At the r2SCAN+rVV10 level, Co$_3$Te$_8$ (space group R$\bar{3}$) shows a formation energy of -0.13 eV/atom.
According to r2SCAN+rVV10, TiCuSn (space group P6$_3$mc) has a formation energy of -0.27 eV/atom.
At the DFT (r2SCAN) level, Co$_4$Zn$_9$ (space group I$\bar{4}$3m) shows a formation energy of -0.05 eV/atom.
At the DFT (r2SCAN) level, CuAlAs$_4$ (space group P4$_1$) shows a formation energy of -0.18 eV/atom.